Relaxed structures from a DFT study of As on Si's site near the interface of SiO2 on Si0.75Ge0.25(001) strained to Si

They can include metastable forms and reference structures, such as a clean host or a free molecule. Learned potentials proposed many of the starting structures, and made any amorphous part.

A periodic cell (AsGe20H6O69Si112, charge -1), relaxed in r2SCAN:
208
Lattice="10.8886 0 0 0 10.8886 0 0.5327 0.1803 30.2467" pbc="T T T"
O 2.838 8.208 0.13
O 8.346 2.712 0.225
Si 4.455 4.097 0.616
Si 1.685 7.104 0.57
Si 3.97 9.323 0.601
Si 1.314 1.305 0.71
Si 7.283 1.553 0.74
Si 7.475 7.391 0.749
Si 9.175 9.109 0.742
Si 9.455 3.79 0.812
Si 2.848 5.416 1.814
Si 2.861 0.053 1.948
Si 5.601 8.216 1.933
Si 5.717 2.762 2.045
Si 8.338 5.534 1.954
Si 0.126 8.205 1.954
Si 8.321 10.857 2.09
Si 0.061 2.63 2.164
Si 4.217 6.79 3.245
Si 4.23 1.419 3.318
Si 1.516 4.096 3.3
Si 1.49 9.575 3.325
Si 7.014 4.166 3.389
Si 9.713 6.823 3.365
Si 6.865 9.571 3.399
Si 9.626 1.304 3.513
Si 2.88 8.193 4.644
Si 2.883 2.783 4.697
Ge 5.543 5.465 4.737
Si 8.306 8.208 4.702
Ge 5.519 0.042 4.784
Si 8.321 2.781 4.781
Ge 0.152 5.433 4.751
Ge 0.14 10.845 4.829
Ge 1.519 1.432 6.148
Ge 1.534 6.867 6.124
Ge 6.946 6.87 6.141
Si 4.156 9.529 6.136
Ge 6.927 1.441 6.173
Si 4.185 4.106 6.15
Si 9.664 4.096 6.18
Si 9.612 9.511 6.181
Si 5.536 2.786 7.547
Si 2.863 5.481 7.538
Si 8.299 5.466 7.528
Si 5.543 8.227 7.529
Si 10.997 8.187 7.528
Si 2.841 10.907 7.529
Si 8.289 10.92 7.542
Si 11.013 2.767 7.562
Si 4.167 1.42 8.882
Si 9.622 1.415 8.913
Si 1.498 4.123 8.906
Si 6.925 4.121 8.898
Si 9.638 6.841 8.893
Si 4.194 6.867 8.909
Si 1.467 9.553 8.883
Si 6.908 9.577 8.899
Si 8.281 8.214 10.242
Si 2.862 2.79 10.283
Si 8.273 2.79 10.291
Ge 5.548 5.474 10.3
Ge 10.987 5.464 10.294
Si 2.835 8.237 10.275
Ge 5.507 10.948 10.279
Ge 10.978 10.902 10.284
Ge 1.488 1.429 11.675
Ge 6.856 1.471 11.711
Si 4.178 4.13 11.724
Si 9.606 4.127 11.705
Ge 1.494 6.866 11.705
Ge 6.953 6.866 11.703
Si 9.583 9.542 11.664
Si 4.145 9.598 11.691
Si 10.972 2.773 13.036
Si 5.523 8.247 13.013
Si 10.919 8.189 13.046
Si 8.201 10.897 13.001
Si 2.85 5.478 13.117
Si 8.31 5.498 13.131
Si 2.827 10.963 13.11
Si 5.517 2.853 13.18
Si 9.517 1.421 14.289
Si 1.415 4.122 14.422
Si 4.233 6.917 14.426
Si 6.883 9.539 14.404
Si 1.389 9.555 14.351
Si 4.134 1.474 14.53
Si 9.668 6.843 14.53
Si 6.957 4.193 14.553
Si 10.832 10.907 15.587
Si 2.754 8.23 15.71
Si 8.366 2.797 15.841
Si 8.292 8.265 15.817
Ge 5.566 10.95 15.797
Si 2.901 3.019 15.871
Ge 10.917 5.349 15.939
Ge 5.742 5.763 15.935
O 0.876 1.127 16.344
Si 4.062 4.616 17.05
Si 4.035 9.638 17.04
Si 7.186 1.212 17.102
Si 1.696 6.613 17.058
Si 9.38 9.878 17.084
O 2.235 2.766 17.407
Ge 7.064 7.152 17.544
Si 0.712 2.197 17.568
Si 9.772 3.73 17.585
O 2.938 5.68 17.589
O 8.274 10.978 17.623
H 3.198 10.621 17.785
O 6.455 1.876 18.408
O 4.611 3.81 18.35
O 0.993 7.242 18.407
O 10.034 9.183 18.431
H 9.103 2.832 18.605
O 9.481 5.121 18.565
Si 5.425 8.578 18.566
O 0.482 1.246 18.89
As 0.867 8.928 18.877
Si 5.915 3.24 19.082
O 7.037 4.37 19.087
Si 8.071 5.603 19.193
O 5.935 9.87 19.472
O 4.745 7.556 19.669
Si 10.911 1.403 20.425
O 5.516 2.952 20.605
O 0.553 8.534 20.588
O 9.318 1.198 20.691
O 8.115 5.987 20.815
O 0.489 2.852 20.934
Si 5.709 10.326 21.01
O 4.595 0.588 21.247
O 0.761 0.212 21.266
Si 4.756 7.556 21.285
Si 4.566 2.165 21.623
O 3.051 2.683 21.557
O 1.753 5.027 21.573
O 7.098 10.891 21.58
Si 11.09 9.642 21.711
Si 8.651 0.256 21.83
O 3.245 7.262 21.762
O 5.226 9.01 21.829
Si 1.651 3.428 21.884
O 5.754 6.435 21.87
O 9.473 9.748 21.882
Si 7.243 5.893 22.197
Si 2.468 6.094 22.542
O 7.109 4.369 22.767
O 5.217 2.455 23.084
O 0.865 9.242 23.124
O 8.802 0.981 23.264
O 1.17 3.14 23.401
O 3.571 5.226 23.353
O 7.837 6.8 23.423
O 1.46 6.729 23.626
Si 6.279 3.441 23.813
H 1.764 3.365 24.123
Si 0.72 8.044 24.192
O 10.071 7.674 24.412
Si 8.164 1.184 24.72
O 7.26 2.524 24.713
Si 8.622 7.13 24.802
O 5.474 4.392 24.859
Si 4.026 5.097 24.882
O 7.267 10.766 25.122
O 2.864 4.18 25.563
O 4.113 6.555 25.562
O 1.338 8.513 25.597
O 9.403 1.4 25.74
O 8.756 5.759 25.677
O 7.946 8.283 25.744
O 5.465 8.831 25.949
H 2.827 10.522 26.029
Si 6.939 9.51 26.098
O 0.835 2.687 26.384
Si 4.594 7.648 26.653
Si 2.166 9.384 26.676
Si 10.227 2.225 26.85
Si 2.118 3.552 26.852
O 9.412 3.592 27.179
Si 9.024 5.171 27.161
O 3.295 8.374 27.299
O 3.186 2.586 27.579
O 5.357 4.133 27.633
O 7.006 10.133 27.612
O 1.703 4.763 27.831
O 10.252 6.018 27.834
O 5.464 6.824 27.756
O 1.155 9.953 27.807
O 5.454 1.422 27.935
O 7.671 5.358 28.025
O 10.416 1.196 28.095
Si 4.648 2.792 28.234
Si 6.089 5.43 28.31
Si 6.23 0.196 28.68
Si 0.62 5.536 28.75
Si 11.073 10.776 28.805
O 9.952 9.765 29.41
O 1.402 6.752 29.478
O 5.161 10.175 29.497
H 7.724 7.343 29.559
O 7.282 0.908 29.676
O 4.496 3.09 29.82
O 10.913 4.488 29.817
O 5.83 5.343 29.915
H 2.367 2.44 29.972
O 1.001 0.361 30.111

A periodic cell (AsGe20H6O69Si112, charge -1), relaxed in r2SCAN:
208
Lattice="10.8886 0 0 0 10.8886 0 0.5327 0.1803 30.2467" pbc="T T T"
O 8.339 2.698 0.244
O 2.831 8.191 0.15
Si 4.448 4.1 0.619
Si 1.68 7.086 0.588
Si 3.954 9.315 0.617
Si 1.292 1.292 0.722
Si 9.155 9.101 0.737
Si 7.266 1.548 0.758
Si 9.452 3.773 0.828
Si 7.464 7.371 0.751
Si 2.843 5.402 1.831
Si 5.591 8.197 1.937
Si 2.833 0.029 1.963
Si 8.326 5.514 1.961
Si 0.106 8.185 1.953
Si 5.695 2.747 2.052
Si 8.302 10.837 2.097
Si 0.052 2.612 2.185
Si 4.216 1.39 3.324
Si 1.514 4.071 3.314
Si 4.212 6.767 3.256
Si 1.473 9.54 3.336
Si 7.003 4.138 3.396
Si 9.703 6.796 3.371
Si 6.856 9.542 3.409
Si 9.618 1.271 3.521
Si 2.873 2.746 4.709
Ge 5.531 5.431 4.744
Si 2.866 8.156 4.653
Si 8.294 8.172 4.711
Si 8.307 2.741 4.784
Ge 0.14 5.401 4.76
Ge 0.123 10.804 4.84
Ge 5.503 10.895 4.792
Ge 1.527 6.824 6.136
Ge 6.936 6.826 6.148
Si 4.144 9.485 6.144
Ge 1.513 1.382 6.152
Ge 6.92 1.397 6.182
Si 9.656 4.046 6.182
Si 4.181 4.064 6.159
Si 9.602 9.464 6.193
Si 2.852 5.427 7.547
Si 8.287 5.411 7.527
Si 10.987 8.137 7.541
Si 5.527 8.174 7.534
Si 2.829 10.855 7.538
Si 5.529 2.738 7.557
Si 11 2.704 7.563
Si 8.276 10.866 7.553
Si 9.618 1.349 8.927
Si 4.164 1.362 8.885
Si 1.49 4.051 8.904
Si 6.924 4.067 8.908
Si 4.183 6.811 8.919
Si 9.628 6.773 8.891
Si 1.456 9.501 8.899
Si 6.894 9.516 8.905
Si 8.264 8.136 10.236
Si 2.85 2.715 10.285
Si 8.27 2.724 10.299
Ge 5.543 5.415 10.307
Ge 10.969 5.379 10.284
Si 2.821 8.177 10.285
Ge 10.964 10.834 10.316
Ge 5.499 10.887 10.286
Ge 1.49 1.357 11.703
Ge 6.87 1.394 11.718
Si 4.178 4.046 11.712
Si 9.611 4.043 11.721
Ge 1.471 6.775 11.685
Ge 6.943 6.806 11.72
Si 9.561 9.441 11.669
Si 4.134 9.54 11.697
Si 10.885 8.059 13.042
Si 5.518 8.207 13.022
Si 8.194 10.797 13.01
Si 10.982 2.7 13.075
Si 2.852 5.408 13.081
Si 8.295 5.405 13.131
Si 2.81 10.87 13.143
Si 5.507 2.76 13.17
Si 9.566 1.261 14.294
Si 1.361 9.404 14.334
Si 1.465 4.068 14.433
Si 4.204 6.859 14.383
Si 4.145 1.388 14.546
Si 6.926 4.112 14.539
Si 6.856 9.491 14.451
Si 9.597 6.76 14.562
Si 10.837 10.7 15.637
Si 8.31 2.608 15.741
Si 2.73 8.114 15.717
Si 2.971 2.96 15.885
Ge 11.005 5.373 15.935
Ge 5.702 5.73 15.859
Si 8.224 8.185 15.858
Ge 5.515 10.868 15.897
O 1.046 0.775 16.384
Si 10.024 3.518 17.045
Si 4.121 4.574 17.059
Si 3.867 9.595 17.092
Si 7.217 1.097 17.169
Si 1.735 6.578 17.21
Si 9.384 9.701 17.179
O 2.304 2.597 17.391
Si 0.813 1.95 17.474
Ge 6.851 7.161 17.508
O 2.959 5.574 17.654
O 8.313 10.872 17.664
H 2.951 10.549 17.768
O 4.861 3.85 18.312
H 9.584 3.734 18.431
O 6.648 1.897 18.474
O 1.187 7.318 18.533
O 10.011 9.032 18.512
Si 5.293 8.604 18.593
O 9.51 6.118 18.687
O 0.454 1.259 18.895
O 7.403 4.378 18.982
Si 6.188 3.336 19.064
Si 8.038 5.877 19.194
O 5.892 9.937 19.377
As 10.707 7.743 19.593
O 4.772 7.614 19.801
Si 11.011 1.622 20.433
O 0.951 8.984 20.49
O 5.768 3.16 20.604
O 9.416 1.497 20.746
O 0.65 3.118 20.7
O 7.875 6.174 20.833
Si 5.776 10.493 20.896
O 4.712 0.811 21.088
O 3.213 2.98 21.331
O 0.882 0.577 21.417
Si 4.759 7.769 21.413
O 7.224 11.003 21.352
Si 4.69 2.377 21.504
O 1.844 5.288 21.466
Si 8.745 0.402 21.747
Si 1.79 3.669 21.696
Si 0.415 9.921 21.658
O 9.652 9.95 21.699
O 5.278 9.25 21.817
O 3.253 7.544 21.932
O 5.682 6.661 22.134
Si 7.175 6.062 22.287
Si 2.454 6.306 22.561
O 7.086 4.531 22.846
O 5.213 2.591 23.027
O 0.903 9.47 23.142
O 1.294 3.29 23.189
O 8.741 0.982 23.256
O 3.488 5.373 23.391
O 7.907 6.937 23.456
O 1.338 6.883 23.568
Si 6.253 3.544 23.825
H 1.857 3.479 23.945
Si 0.72 8.25 24.171
O 10.068 7.944 24.482
Si 8.103 1.222 24.703
O 7.222 2.581 24.693
Si 8.667 7.268 24.843
O 5.409 4.454 24.876
Si 3.963 5.164 24.903
O 7.191 10.821 25.133
O 2.813 4.198 25.537
O 4.037 6.59 25.644
O 1.432 8.638 25.56
O 9.338 1.437 25.733
O 8.848 5.876 25.683
O 7.919 8.35 25.809
O 5.427 8.856 25.971
Si 6.89 9.563 26.117
H 2.878 10.64 26.152
O 0.799 2.674 26.351
Si 4.555 7.691 26.706
Si 2.185 9.474 26.711
Si 10.184 2.251 26.833
Si 2.069 3.558 26.819
O 9.408 3.647 27.153
Si 9.021 5.228 27.156
O 3.279 8.444 27.365
O 3.144 2.613 27.568
O 5.311 4.164 27.638
O 6.961 10.178 27.63
O 1.637 4.764 27.797
O 5.426 6.861 27.806
O 1.11 9.995 27.809
O 10.211 6.051 27.918
O 5.408 1.45 27.956
O 7.63 5.388 27.963
O 10.361 1.227 28.089
Si 4.599 2.823 28.233
Si 6.061 5.453 28.309
Si 6.185 0.227 28.7
Si 0.601 5.527 28.771
Si 11.021 10.808 28.803
O 9.912 9.781 29.41
O 1.414 6.722 29.496
O 5.128 10.195 29.521
H 7.716 7.315 29.562
O 7.247 0.927 29.692
O 4.449 3.117 29.822
O 10.924 4.461 29.84
O 5.844 5.332 29.922
H 2.366 2.421 29.991
O 0.94 0.385 30.119

A periodic cell (AsGe20H6O69Si112, charge -1), relaxed in r2SCAN:
208
Lattice="10.8886 0 0 0 10.8886 0 0.5327 0.1803 30.2467" pbc="T T T"
O 2.83 8.199 0.144
O 8.342 2.707 0.243
Si 4.425 4.109 0.624
Si 1.674 7.1 0.585
Si 3.955 9.321 0.615
Si 1.29 1.293 0.712
Si 9.155 9.103 0.742
Si 7.266 1.559 0.752
Si 9.451 3.783 0.831
Si 7.464 7.378 0.755
Si 2.832 5.414 1.833
Si 5.593 8.207 1.937
Si 2.839 0.041 1.956
Si 5.696 2.763 2.044
Si 8.329 5.525 1.964
Si 0.11 8.199 1.957
Si 8.306 10.849 2.091
Si 0.059 2.622 2.178
Si 4.224 1.403 3.318
Si 1.515 4.081 3.316
Si 4.215 6.777 3.252
Si 1.482 9.555 3.332
Si 7.007 4.149 3.392
Si 9.71 6.807 3.371
Si 6.862 9.554 3.404
Si 9.625 1.282 3.513
Si 2.879 8.173 4.647
Si 2.885 2.761 4.704
Ge 5.541 5.447 4.739
Si 8.305 8.188 4.707
Si 8.319 2.757 4.776
Ge 0.149 5.415 4.76
Ge 0.136 10.822 4.832
Ge 5.516 10.912 4.785
Ge 1.527 1.398 6.147
Ge 1.543 6.841 6.129
Ge 6.95 6.841 6.142
Si 4.161 9.502 6.137
Ge 6.936 1.413 6.174
Si 4.196 4.08 6.153
Si 9.667 4.06 6.178
Si 9.618 9.482 6.185
Si 5.55 2.758 7.548
Si 2.874 5.448 7.539
Si 8.305 5.43 7.522
Si 5.547 8.194 7.527
Si 11.008 8.16 7.531
Si 2.85 10.875 7.53
Si 8.298 10.888 7.544
Si 11.019 2.725 7.557
Si 4.187 1.383 8.874
Si 9.64 1.37 8.92
Si 1.513 4.074 8.893
Si 6.945 4.086 8.903
Si 4.208 6.83 8.912
Si 9.652 6.797 8.878
Si 1.483 9.519 8.89
Si 6.92 9.537 8.893
Si 8.294 8.161 10.222
Si 2.88 2.744 10.272
Si 8.297 2.749 10.293
Ge 5.569 5.439 10.303
Ge 11.001 5.411 10.27
Si 2.849 8.197 10.278
Ge 5.529 10.91 10.271
Ge 10.997 10.86 10.302
Ge 1.524 1.387 11.685
Ge 6.894 1.416 11.708
Si 4.203 4.074 11.709
Si 9.643 4.081 11.703
Ge 1.508 6.793 11.683
Ge 6.979 6.829 11.707
Si 9.602 9.463 11.651
Si 4.172 9.559 11.682
Si 11.026 2.749 13.046
Si 10.923 8.084 13.032
Si 5.556 8.226 13.009
Si 8.237 10.821 12.983
Si 2.886 5.432 13.095
Si 8.336 5.439 13.124
Si 2.856 10.904 13.115
Si 5.539 2.793 13.162
Si 9.594 1.324 14.24
Si 1.414 9.44 14.298
Si 1.488 4.094 14.449
Si 4.264 6.874 14.391
Si 6.916 9.503 14.421
Si 4.178 1.417 14.532
Si 6.963 4.149 14.526
Si 9.642 6.792 14.563
Si 10.881 10.773 15.545
Si 8.363 2.661 15.716
Si 2.791 8.166 15.693
Ge 5.6 10.908 15.833
Si 2.994 2.97 15.894
Ge 5.774 5.759 15.888
Si 8.257 8.2 15.862
Ge 11.028 5.405 15.966
O 1.067 0.825 16.355
Si 4.178 4.575 17.05
Si 3.998 9.631 17.037
Si 7.259 1.152 17.131
Si 10.018 3.576 17.1
Si 9.425 9.788 17.067
Si 1.813 6.597 17.169
O 2.313 2.619 17.4
Si 0.81 1.991 17.456
O 3.021 5.592 17.62
Ge 6.992 7.13 17.581
O 8.36 10.926 17.621
H 3.132 10.649 17.687
O 4.862 3.845 18.326
O 6.664 1.909 18.443
O 10.131 9.116 18.385
H 9.492 3.584 18.47
O 1.258 7.28 18.535
Si 5.371 8.588 18.572
O 0.416 1.234 18.847
O 9.627 5.879 18.799
As 0.938 8.956 18.945
Si 6.172 3.312 19.098
O 7.356 4.374 19.114
Si 8.173 5.799 19.304
O 5.917 9.904 19.427
O 4.723 7.598 19.724
Si 10.924 1.463 20.399
O 5.704 3.034 20.608
O 0.545 8.585 20.639
O 9.328 1.322 20.696
O 0.569 2.911 20.82
O 7.919 6.163 20.919
Si 5.689 10.419 20.947
O 4.598 0.714 21.125
O 0.76 0.277 21.255
Si 4.685 7.67 21.341
O 3.15 2.887 21.356
Si 4.626 2.286 21.528
O 1.72 5.131 21.536
O 7.085 10.984 21.498
Si 11.066 9.72 21.727
Si 8.626 0.361 21.805
Si 1.716 3.519 21.77
O 3.16 7.403 21.799
O 5.165 9.148 21.812
O 9.451 9.856 21.86
O 5.614 6.562 22.047
Si 7.116 6.011 22.303
Si 2.393 6.196 22.534
O 7.028 4.472 22.846
O 5.169 2.519 23.044
O 0.803 9.341 23.164
O 8.721 1.06 23.257
O 1.289 3.11 23.277
O 3.48 5.319 23.36
O 7.73 6.895 23.537
O 1.354 6.798 23.608
Si 6.199 3.492 23.834
H 1.83 3.4 24.018
Si 0.655 8.12 24.206
O 10.005 7.772 24.446
Si 8.088 1.228 24.721
O 7.166 2.555 24.736
O 5.36 4.407 24.883
Si 3.934 5.15 24.882
Si 8.579 7.197 24.872
O 7.219 10.788 25.119
O 2.766 4.222 25.539
O 4.04 6.592 25.593
O 1.311 8.549 25.608
O 9.327 1.443 25.745
O 8.756 5.81 25.717
O 7.924 8.328 25.85
O 5.428 8.855 25.958
H 2.794 10.565 26.038
Si 6.895 9.55 26.121
O 0.777 2.69 26.381
Si 4.55 7.682 26.671
Si 2.135 9.425 26.685
Si 2.054 3.571 26.833
Si 10.168 2.244 26.858
O 9.377 3.622 27.207
Si 8.99 5.202 27.195
O 3.263 8.424 27.322
O 3.141 2.621 27.558
O 5.31 4.165 27.644
O 6.956 10.186 27.625
O 1.645 4.777 27.82
O 5.419 6.854 27.775
O 1.122 9.991 27.816
O 10.203 6.041 27.903
O 5.397 1.454 27.959
O 7.623 5.381 28.036
O 10.356 1.206 28.098
Si 4.591 2.828 28.235
Si 6.043 5.459 28.321
Si 6.182 0.233 28.698
Si 0.592 5.542 28.773
Si 11.023 10.792 28.811
O 9.916 9.762 29.409
O 1.395 6.748 29.494
O 5.13 10.196 29.518
H 7.717 7.327 29.566
O 7.246 0.936 29.686
O 4.435 3.123 29.824
O 10.919 4.479 29.845
O 5.793 5.363 29.928
H 2.349 2.408 29.96
O 0.934 0.372 30.131

A periodic cell (AsGe20H6O69Si112, charge +1), relaxed in r2SCAN:
208
Lattice="10.8886 0 0 0 10.8886 0 0.5327 0.1803 30.2467" pbc="T T T"
O 8.334 2.712 0.247
O 2.819 8.201 0.151
Si 4.412 4.116 0.639
Si 1.662 7.105 0.593
Si 3.941 9.322 0.627
Si 1.289 1.288 0.715
Si 9.147 9.106 0.746
Si 7.257 1.569 0.762
Si 9.449 3.783 0.831
Si 7.457 7.381 0.756
Si 2.819 5.419 1.843
Si 5.586 8.207 1.939
Si 2.834 0.044 1.969
Si 8.328 5.528 1.962
Si 0.101 8.206 1.964
Si 5.691 2.772 2.054
Si 8.298 10.853 2.094
Si 0.053 2.617 2.178
Si 4.221 1.408 3.323
Si 1.507 4.079 3.317
Si 4.209 6.78 3.254
Si 1.475 9.558 3.338
Si 7.007 4.156 3.394
Si 9.705 6.81 3.372
Si 6.856 9.555 3.405
Si 9.619 1.283 3.516
Si 2.875 8.177 4.648
Si 2.881 2.766 4.706
Ge 5.538 5.451 4.738
Si 8.301 8.191 4.705
Si 8.317 2.761 4.776
Ge 0.144 5.417 4.757
Ge 0.129 10.825 4.836
Ge 5.512 10.915 4.785
Ge 1.523 1.4 6.145
Ge 1.54 6.841 6.124
Ge 6.948 6.844 6.139
Si 4.157 9.505 6.135
Ge 6.934 1.415 6.17
Si 4.195 4.084 6.151
Si 9.666 4.064 6.175
Si 9.614 9.482 6.185
Si 5.551 2.762 7.544
Si 8.305 5.434 7.516
Si 2.872 5.453 7.533
Si 5.546 8.198 7.52
Si 11.008 8.159 7.526
Si 2.847 10.878 7.526
Si 8.295 10.892 7.538
Si 11.018 2.729 7.551
Si 4.187 1.386 8.866
Si 9.639 1.375 8.91
Si 1.516 4.074 8.885
Si 6.95 4.088 8.895
Si 4.206 6.836 8.903
Si 9.654 6.796 8.874
Si 1.48 9.521 8.884
Si 6.918 9.54 8.886
Si 8.296 8.168 10.209
Si 2.883 2.745 10.263
Si 8.3 2.75 10.287
Ge 5.57 5.443 10.284
Ge 11.004 5.406 10.263
Si 2.852 8.206 10.27
Ge 5.526 10.914 10.262
Ge 10.994 10.866 10.29
Si 9.593 9.477 11.637
Ge 1.53 1.381 11.672
Ge 6.89 1.419 11.698
Si 4.215 4.073 11.689
Si 9.655 4.069 11.697
Ge 1.514 6.795 11.665
Ge 6.977 6.837 11.685
Si 4.168 9.573 11.678
Si 11.038 2.728 13.046
Si 10.934 8.106 12.996
Si 5.562 8.24 12.991
Si 8.223 10.825 12.982
Si 2.906 5.436 13.066
Si 8.328 5.435 13.086
Si 2.858 10.915 13.122
Si 5.532 2.786 13.155
Si 9.6 1.298 14.244
Si 1.418 9.437 14.296
Si 1.551 4.065 14.415
Si 4.274 6.887 14.363
Si 6.875 9.536 14.43
Si 6.974 4.138 14.494
Si 9.643 6.803 14.487
Si 4.175 1.427 14.552
Si 10.909 10.767 15.566
Si 8.363 2.654 15.695
Si 2.816 8.179 15.677
Ge 11.056 5.404 15.826
Ge 5.762 5.731 15.843
Si 8.265 8.207 15.804
Si 3.016 2.973 15.945
Ge 5.563 10.924 15.897
O 1.074 0.882 16.316
Si 10.06 3.601 16.995
Si 9.386 9.795 17.04
Si 7.27 1.176 17.14
Si 4.197 4.598 17.085
Si 1.826 6.569 17.05
Si 3.948 9.623 17.097
Si 0.809 2.005 17.455
O 2.312 2.63 17.453
Ge 6.91 7.198 17.497
O 3.01 5.612 17.643
O 8.349 10.916 17.64
H 3.01 10.537 17.808
O 4.984 3.985 18.372
H 9.62 3.956 18.358
O 6.779 2.014 18.451
O 1.194 7.294 18.456
O 9.963 9.081 18.501
Si 5.32 8.582 18.622
O 11.205 1.204 18.776
Si 6.281 3.397 19.122
O 7.508 4.477 19.162
O 9.614 6.331 19.16
As 10.627 7.687 19.182
Si 7.933 6.027 19.386
O 5.919 9.868 19.469
O 4.739 7.539 19.756
Si 10.916 1.247 20.36
O 5.828 3.103 20.623
O 9.328 1.17 20.72
O 11.074 8.095 20.754
O 0.661 2.612 20.907
O 7.788 6.352 20.976
Si 5.625 10.413 20.976
O 0.703 10.773 20.97
O 4.632 0.79 21.05
O 3.245 2.974 21.26
Si 4.558 7.665 21.37
Si 4.701 2.348 21.497
O 1.581 4.977 21.646
O 7.033 10.892 21.582
O 3.034 7.264 21.724
Si 10.935 9.484 21.68
Si 1.771 3.356 21.814
O 4.93 9.19 21.789
Si 8.584 0.261 21.852
O 9.348 9.709 21.856
O 5.53 6.654 22.159
Si 7.026 6.114 22.415
Si 2.337 6.072 22.573
O 7.009 4.551 22.85
O 5.209 2.543 23.02
O 0.799 9.172 23.047
O 8.755 0.959 23.283
O 1.499 2.829 23.311
O 3.486 5.248 23.353
O 7.693 6.98 23.603
O 1.348 6.7 23.675
Si 6.223 3.514 23.839
H 1.957 3.219 24.064
Si 0.663 8.054 24.222
O 10.007 7.745 24.46
Si 8.104 1.21 24.74
O 7.231 2.572 24.672
O 5.372 4.397 24.894
Si 3.935 5.125 24.897
Si 8.575 7.224 24.945
O 7.191 10.808 25.142
O 2.771 4.195 25.544
O 4.04 6.586 25.562
O 1.337 8.602 25.555
O 8.72 5.818 25.744
O 9.337 1.435 25.754
O 7.962 8.379 25.905
O 5.442 8.835 25.944
H 2.814 10.593 26.063
Si 6.883 9.567 26.155
O 0.764 2.702 26.385
Si 4.547 7.673 26.657
Si 2.144 9.446 26.683
Si 10.165 2.245 26.878
Si 2.041 3.575 26.852
O 9.357 3.617 27.209
Si 8.97 5.195 27.224
O 3.256 8.416 27.296
O 3.115 2.624 27.588
O 6.929 10.197 27.649
O 5.28 4.168 27.652
O 1.634 4.805 27.805
O 5.408 6.846 27.76
O 1.104 9.981 27.798
O 10.184 6.041 27.914
O 5.377 1.462 27.967
O 10.357 1.208 28.112
O 7.603 5.367 28.058
Si 4.57 2.831 28.256
Si 6.021 5.456 28.333
Si 6.157 0.248 28.721
Si 0.582 5.549 28.78
Si 11.024 10.786 28.815
O 9.914 9.761 29.413
O 1.38 6.754 29.504
O 5.104 10.209 29.532
H 7.707 7.329 29.567
O 7.226 0.949 29.701
O 4.427 3.124 29.844
O 10.918 4.47 29.84
O 5.766 5.376 29.938
H 2.345 2.413 29.972
O 0.954 0.356 30.124
